An N atom (in C4H12N2Si; bonded to 2 C and Si) of the adsorbed product of the step O-SiH(NMe2)2* + H → O-Si(NMe2)2* + H2 (earlier: SiH(NMe2)3 binds at O-H and loses NMe2 as HNMe2) on OH-terminated α-cristobalite SiO2(101) bearing 4.9 single Si–OH groups per square nanometer (coverage 0.61 × 10¹⁴ cm⁻²) was studied in r²SCAN+rVV10 (remark: the product may have lower forms), where its bond distance R(N–C) equals 1.45 angstrom, its bond distance R(N–Si) equals 1.71 angstrom and its vertical position with respect to the top non-H surface atom prior to adsorption equals 2.1 angstrom.